First-principles data

| Compound | Case | Method | Remark | log10(kf/s⁻¹) at 200 °C, per site at unit coverages | log10(kf/s⁻¹) at 300 °C, per site at unit coverages | log10(kf/s⁻¹) at 400 °C, per site at unit coverages | log10 kb (s⁻¹ per site, unit coverages) at 300 °C |
|---|---|---|---|---|---|---|---|
| step N2H4* + I* → NH2NH* + HI* on Mo(321) with a preadsorbed I coverage of 5.4 nm⁻² | slab area 1.11 × 10⁻¹⁴ cm² per cell | harmonic transition-state theory on optB88-vdW//rev-vdW-DF2 | the same calculation in rev-vdW-DF2 missed its lab check on clean surfaces' barriers; the layer rearranges into a higher form than its reference, and a lower one may exist | 0.0 | 2.4 | 4.0 | 8.4 |